HgCuLi2Cl6 (P1, No. 1) by r²SCAN => Cu-site μ_spin magnitude (incl. SOC) 0.57 μ_B
Pu4CeO10 (I4/mmm, No. 139) by r2SCAN+U => Pu-site μ_spin magnitude (incl. SOC) 3.45 μ_B
Pt4Rh (R-3m, No. 166) by r²SCAN => Rh-site μ_spin magnitude (incl. SOC) 0.95 μ_B
Pu3HgTl4O12 (Im-3m, No. 229) by r²SCAN => Pu-site μ_spin magnitude (incl. SOC) 1.83 μ_B, total spin magnetic moment with spin-orbit coupling 5.64 μB per formula unit